Computed values

When Zr3C2Bi (P63/mmc, hexagonal) is calculated with r²SCAN, the formation enthalpy is -0.86 eV/atom. When a (01-12)-oriented surface of Na3Mn6Ga2As6Te2 (P-3m1, trigonal) is calculated with r²SCAN, the γ_surf is 0.41 J/m2. When Ag4SO4 (I-42m, tetragonal) is calculated with r²SCAN, the ρ is 6.31 g/cm³, the decomposition energy ΔEd (compound minus competing phases) is 79 meV atom⁻¹ and the cohesive energy is 3.59 eV/atom. We ran HSE on InGeTe3 (P-31m, trigonal) and found that its theoretical E_gap is 1.05 eV.